DFT results

formula & case & method & remark & result \\
\hline
amorphous Si3N4 surface with 4.3 NH2 nm⁻² and 4.3 NH nm⁻² & reaction C4H7O2* + H* → C3H8 + CO2* at a full inhibitor layer of butanoic acid (bound by nPrCOOH + NH2* → C4H7O2* + NH3; 4.3 per nm²), 1.16 nm² cell & rev-vdW-DF2//r2SCAN+rVV10 & r2SCAN+rVV10 missed its lab check on layers' densities and losses; its edge-sharing tetrahedra may be unusually reactive; one patch of a glass that a learned potential made; the slab has a lower form & activation barrier 3.42 eV; reaction energy (to the adsorbed products) 0.19 eV; reaction energy (to the separated products) 0.49 eV; desorption energy of the gaseous product 0.30 eV \\
a-SiO2 slab with 4.1 surface OH per nm² & reaction CF3COOH → O2CCF3* + H* (opening one of the surface's Si-O bonds), 1.45 nm² cell & rev-vdW-DF2//r2SCAN+rVV10 & r2SCAN+rVV10 missed its lab check on barriers; a lower path may exist; one patch of a glass that a learned potential made; the slab has a lower form & activation barrier (from the adsorbed state) 1.45 eV; transition-state energy (relative to the separated reactants) 0.53 eV \\
clean Si(001)-2×1, strained by −1.5% in its plane & reaction Si2H6(g) → Si2H5* + H* (dissociative adsorption) at the two atoms of one dimer (bare Si and bare Si), 2.29 nm² cell & rev-vdW-DF2//r2SCAN+rVV10 & r2SCAN+rVV10 missed its lab check on barriers & activation barrier (from the adsorbed state) 0.26 eV; transition-state energy (relative to the separated reactants) -0.33 eV; reverse barrier 1.95 eV; overall barrier (largest rise from any state to a later one) 0.26 eV \\
hydroxylated α-Al2O3(1-102), with 4.1 terminal OH and 4.1 bridging OH per nm² & reaction O-H* + SiMe3(NMe2) → O-SiMe3* + HNMe2 (first ligand exchange), 1.22 nm² cell & RPBE//r2SCAN+rVV10 & r2SCAN+rVV10 missed its lab check on barriers; other bonds change too; the saddle may be that of another motion & activation barrier (from the adsorbed state) 0.53 eV; transition-state energy (relative to the separated reactants) 0.67 eV; reverse barrier (from the adsorbed products) 0.73 eV; overall barrier (largest rise from any state to a later one, desorption included) 0.92 eV \\
TiN(111) fully covered by NH groups sitting where the next N atoms would be & reaction N-H* + RuO4 → N* and (RuO4·H)*, 0.93 nm² cell & optB88-vdW//r2SCAN+rVV10 & r2SCAN+rVV10 missed its lab check on barriers; a structure isn't fully relaxed; includes a rearrangement of the surface & activation barrier (from the adsorbed state) 0.56 eV \\
clean 2×1 surface of pseudomorphic Si0.5Ge0.5(001) with the Si in-plane lattice parameter (in-plane strain −2.0%) & reaction SiH4(g) → SiH3* + H* (dissociative adsorption) at the two atoms of one dimer (bare Si and bare Si), 2.36 nm² cell & RPBE//r2SCAN+rVV10 & r2SCAN+rVV10 missed its lab check on barriers; one random arrangement of the alloy & activation barrier (from the adsorbed state) 0.27 eV; transition-state energy (relative to the separated reactants) 0.42 eV; reverse barrier 1.98 eV; overall barrier (largest rise from any state to a later one) 0.42 eV \\
hydroxylated HfO2 (monoclinic) (-111), 2.3 terminal + 2.3 bridging OH/nm^2 & reaction O-H* + SiH3(NSi2H6) → O-SiH3* + disilazane (first ligand exchange), 1.31 nm² cell & r2SCAN+rVV10 & this method missed its lab check on barriers; a more strongly bound state lies off this path; other bonds change too & activation barrier (from the adsorbed state) 0.30 eV \\
bare Ru(0001) & reaction BuNH2 → C4H10N* + H* (by C-H scission; BuNH2 = butylamine), 1.01 nm² cell & r2SCAN+rVV10 & this method missed its lab check on barriers & activation barrier (from the adsorbed state) 0.59 eV; transition-state energy (relative to the separated reactants) -1.25 eV \\
bare Mo(110) & reaction C2H3O* + H2 → C2H4O + H* at a full inhibitor layer of acetic acid (bound by AcOH → C2H3O* + O* + ½ H2; 3.9 per nm²), 1.54 nm² cell & optB88-vdW//r2SCAN+rVV10 & r2SCAN+rVV10 missed its lab check on layers' densities and losses & activation barrier (from the adsorbed state) 0.50 eV; transition-state energy (relative to the separated reactants) 0.41 eV; reaction energy (from the separated reactants to the adsorbed products) -0.32 eV; reaction energy (from the separated reactants to the separated products) 0.93 eV; reaction energy (from the separated reactants to the separated products, with the surface annealed) 0.81 eV; desorption energy of the gaseous product 1.26 eV \\
4H-SiC(0001), with one OH on each top Si atom & reaction O-H* + MoO2Cl2 → O-MoOCl2(OH)*, 0.98 nm² cell & rev-vdW-DF2//r2SCAN+rVV10 & r2SCAN+rVV10 missed its lab check on barriers; a higher saddle may lie on the way; a lower path may exist; an unconfirmed saddle; on the hexagonally stacked one of this polytype's two terraces & activation barrier (from the adsorbed state) 1.54 eV; transition-state energy (relative to the separated reactants) 1.21 eV \\
(2×1) Ge(100) with Cl on every dimer atom, one each & etch step (*Ge)2(*GeCl)GeCl + H(g) → (*Ge)2GeHCl + *GeCl• (H• breaking the Ge-Ge dimer bond), 1.28 nm² cell & r2SCAN+rVV10 & this method missed its lab check on barriers; no saddle was found; semilocal DFT tends to lower or remove radicals' barriers; the barrier from the intact adsorbed state is unknown & activation barrier (from the start of the path) 0.00 eV \\